Computed values

We ran r2SCAN on CdZnF4 (I41/a) and found that its formation energy relative to the convex hull is 22 meV atom⁻¹, its E_coh is 3.53 eV/atom and its ρ is 5.69 g cm⁻³.

We ran r2SCAN on C9H16O4 (C2/c) and found that its r2SCAN Eg w/o SOC is 5.67 eV.

We ran HSE06 on Cs3TlV2Br9 (C2/m) and found that its computed minimum direct band gap is 1.66 eV and its computed Eg^SOC is 0.57 eV.

We ran r2SCAN on Ni9RhPt2 (P4/mmm) and found that its number of 3d electrons per nickel atom in filled states is 8.7, its centroid of the occupied Ni 3d PDOS (EF = 0) is -2.29 eV, its number of 4d electrons per rhodium atom in filled states is 8.4, its centroid of the occupied Rh 4d PDOS (EF = 0) is -3.10 eV, its number of 5d electrons per platinum atom in filled states is 9.1 and its centroid of the occupied Pt 5d PDOS (EF = 0) is -3.96 eV.